Crystal & System & Functional & Remark & Desorption energy of the etch product [eV] \\
\hline
bare (01-12) facet of Cr₂O₃ & reaction Cr(acac)3* + 3 H* (on O) → Cr vacancy holding 3 H + Cr(acac)3(g) at a top Cr atom (originally bonded to 5 O), 1.32 nm² cell & RPBE//r²SCAN+rVV10 & not checked against measurements; a state may be metastable; crowded by its periodic images & -1.20 \\
β-ZrF₄ (100) facet & reaction Zr(C2H5)4* → Zr vacancy + Zr(C2H5)4(g) at a top Zr atom (originally bonded to 6 F), 1.54 nm² cell & RPBE//r²SCAN+rVV10 & not checked against measurements & -1.59 \\
(0001) LaF₃ & reaction La(NH3)* + 3 F* → La vacancy + LaF3(NH3)(g) at a top La atom (originally bonded to 9 F), 1.33 nm² cell & HSE06-D3(BJ)//r²SCAN+rVV10 & not checked against measurements & 5.83 \\
chlorinated (-111)-oriented slab of monoclinic HfO₂ with 9.2 × 10¹⁴ chlorine atoms per cm² & reaction Hf(tfac)2* + 2 Cl* → Hf vacancy + HfCl2(tfac)2(g) (tfac = trifluoroacetylacetonate) at a top Hf atom (originally bonded to 4 O and 3 Cl), 1.31 nm² cell & ωB97M-V//r²SCAN+rVV10 & not checked against measurements; includes the strain of a crowded layer; may include a rearrangement of the surface & 2.41 \\
F-covered amorphous Al₂O₃ (7.2 F atoms/nm²) & reaction Al(NH3)2* + 3 F* → Al vacancy + AlF3(NH3)2(g) at a top Al atom (originally bonded to 2 O and 2 F), 1.11 nm² cell & ωB97M-V//r²SCAN+rVV10 & not checked against measurements; a state may be metastable; one patch of a glass that a learned potential made; the surface is metastable, as it has a lower form & 2.92 \\
(110) MgF₂ & reaction Mg(NH3)2* + 2 F* → Mg vacancy + MgF2(NH3)2(g) at a top Mg atom (originally bonded to 5 F), 1.58 nm² cell & r²SCAN+rVV10 & not checked against measurements; a state may be metastable & 5.41 \\
(10-14) NiCl₂ with one additional NiCl₂ unit & reaction Ni(NH3)* + 2 Cl* → NiCl2(NH3)(g) at the added Ni atom (originally bonded to 4 Cl), 1.44 nm² cell & ωB97M-V//r²SCAN+rVV10 & not checked against measurements & 1.95 \\
fluorinated wurtzite ZnO(10-10) with 11.9 F/nm² & reaction Zn(SCH3)* + F* → Zn vacancy + ZnF(SCH3)(g) at a top Zn atom (originally bonded to 4 F and 1 O), 1.34 nm² cell & RPBE//r²SCAN+rVV10 & not checked against measurements; the surface is metastable, as it has a lower form & 1.50 \\
fluorinated monoclinic ZrO2(-111), with 18.0 F per nm² & reaction Zr(Me2amd)2* + 2 F* → Zr vacancy + ZrF2(Me2amd)2(g) (Me2amd = N,N'-dimethylacetamidinate) at a top Zr atom (originally bonded to already come out onto the surface, 6.4 Å from its site, and has 6 F), in a rebuilt form of the surface, 1.33 nm² cell & HSE06-D3(BJ)//r²SCAN+rVV10 & not checked against measurements; includes a rearrangement of the surface; the surface has many rebuilt forms, and lower ones may exist; the surface is metastable, as it has a lower form & 3.83 \\
β-ZrF₄ (-111) facet & reaction Zr* + 4 F* → Zr vacancy + ZrF4(g) at a top Zr atom (originally bonded to 6 F), 1.80 nm² cell & ωB97M-V//r²SCAN+rVV10 & not checked against measurements & 2.74 \\
five-coordinate site of ScF₃(100) & reaction Sc(CH3)3* → Sc vacancy + Sc(CH3)3(g) at a top Sc atom (originally bonded to 5 F), 1.62 nm² cell & HSE06-D3(BJ)//r²SCAN+rVV10 & not checked against measurements; the vacancy's form may be peculiar to r2SCAN+rVV10 & 4.78 \\
SnF4(001) & reaction Sn(acac)2* + 2 F* → Sn vacancy + SnF2(acac)2(g) at a top Sn atom (originally bonded to 6 F), 1.65 nm² cell & r²SCAN+rVV10 & not checked against measurements & 4.00 \\
fluorinated rutile SnO2(110), with 9.3 F per nm² & reaction Sn* + 4 F* → Sn vacancy + SnF4(g) at a top Sn atom (originally bonded to 5 O and 1 F), 1.29 nm² cell & r²SCAN+rVV10 & not checked against measurements; sensitive to the slab's thickness & 5.96 \\
α-AlF₃(01-12), five-coordinated site & reaction Al(hfac)3* → Al vacancy + Al(hfac)3(g) at a top Al atom (originally bonded to 5 F), 1.92 nm² cell & RPBE//r²SCAN+rVV10 & not checked against measurements; a state may be metastable & -1.88 \\
(10-14) MnCl₂ & reaction Mn(py)2* + 2 Cl* → Mn vacancy + MnCl2(py)2(g) (py = pyridine) at a top Mn atom (originally bonded to 5 Cl), 1.58 nm² cell & r²SCAN+rVV10 & not checked against measurements; a state may be metastable & 2.19 \\
bare (111) facet of Cu₂O & reaction Cu(CH3COO)* + H* (on O) → Cu vacancy holding 1 H + Cu(CH3COO)(g) at a top Cu atom (originally bonded to 1 O), 1.24 nm² cell & HSE06-D3(BJ)//r²SCAN+rVV10 & not checked against measurements; a state may be metastable; another spin state is close in energy; its electronic state is in doubt & 3.57 \\